Calculated properties

double perovskite Ba2MnMoO6 [Fm-3m] | r2SCAN meta-GGA | formation energy from the elements -2.68 eV/atom
orthorhombic dilithium metasilicate (Li2SiO3) [Cmc21] | r2SCAN meta-GGA | shear modulus of elasticity 55 GPa | Young modulus 135 GPa
tetragonal KBaGaTe5 [I4] | r2SCAN+rVV10 | magnetic moment per atom 0.00 μB/atom
orthorhombic Mn3Ga2Al [Cmmm] | DFT (PBE) | formation energy from the elements -0.15 eV/atom
orthorhombic thallium(I) metaphosphate (TlPO3) [Pnma] | HSE06 hybrid DFT | calculated energy band gap 5.21 eV
CaCoTc2O6 [R3], start: r²SCAN | DFT (r2SCAN) | band gap of the r2SCAN starting point for G0W0 1.30 eV
K2IBr [Fm-3m] | r2SCAN+rVV10 | formation energy from the elements -1.78 eV/atom
hexagonal ZrTaB4 [P6/mmm] | DFT (PBE) | magnetic moment per atom 0.00 μB/atom
tetragonal CaLaH5 [P4/mmm] | r2SCAN meta-GGA | ε_elec from r2SCAN 5.66
tetragonal RbCo4O8 [I4/m] | r2SCAN meta-GGA | formation energy from the elements -1.33 eV/atom
NaHSe [Ama2] | r2SCAN meta-GGA | mean atomic volume 25.2 Å³ per atom
CoNiBe2 [P4/mmm] | DFT (PBE) | density ρ 6.42 g cm⁻³ | energy above the lowest-energy combination of other phases -26 meV per atom | cohesive energy (E_coh) 4.72 eV/atom | N(EF) 0.53 per eV per atom
YZrNS2 [Fddd] | r2SCAN meta-GGA | calculated energy band gap 1.75 eV
rhombohedral SrCuIO6 [R3] | r2SCAN meta-GGA | mean atomic volume 14.7 Å³ per atom
CrB-type calcium monosilicide [Cmcm] | r2SCAN+rVV10 | density ρ 2.41 g cm⁻³ | energy above the lowest-energy combination of other phases -64 meV per atom | cohesive energy (E_coh) 4.14 eV/atom | N(EF) 0.38 per eV per atom [measured: density = 2.39 g/cm³]
orthorhombic Ag2GeS3 [Cmc21] | HSEsol | magnetic moment per atom 0.00 μB/atom